Computed values

formula	case	theory	remark	shortest edge of the pseudocubic cell [Å]	middle edge of the pseudocubic cell [Å]	longest edge of the pseudocubic cell [Å]
oxygen-deficient m-Hf0.75Zr0.25O2, S.G. P21/c, 6.25% of the oxygen sublattice vacant without charge compensation	fully relaxed, single Hf24Zr8O60 SQS	GGA-PBEsol	not checked against measurements	5.084	5.191	5.235